Simulation summary

With unimolecular rate theory on ωB97M(2)//PBE0-D3(BJ), we obtain for gaseous CH3C(CH3)NCHCH2 (10 Pa in 100 Pa N2) (remark: the same calculation in ωB97M-V missed its lab check on main-group rates; faster routes may be missing) a lg(k_upper / s⁻¹) at 100 °C, one-step unimolecular decomposition, sum over channels of -32.5, a lg(k_upper / s⁻¹) at 200 °C, one-step unimolecular decomposition, sum over channels of -21.5, a lg(k_upper / s⁻¹) at 300 °C, one-step unimolecular decomposition, sum over channels of -14.3, a lg(k_upper / s⁻¹) at 400 °C, one-step unimolecular decomposition, sum over channels of -9.3 and a minimum possible temperature for the overall single-step unimolecular decomposition rate to reach 0.01 s⁻¹ of 625 °C.